Computed values

Y6Sb3Te2Se (space group C2/m) by AM05 (remark: doubtful: it includes the strain energy of another functional's geometry) => mixing energy relative to Y2SbTe and Y2SbSe in the P4/mmm structure -3.966 meV atom⁻¹